CoRhZr₂ in #63 by DFT-r2SCAN → average volume per atom 17 Å^3/atom
chalcopyrite cadmium tin diarsenide in #122 by DFT-PBEsol → average volume per atom 28 Å^3/atom
Sb₅ScY₄ in #87 by DFT-PBEsol → average volume per atom 28 Å^3/atom
Fe₂GaIrRuTi₂Zn in #24 by MACE-MPA-0 (machine-learned potential) → average volume per atom 14 Å^3/atom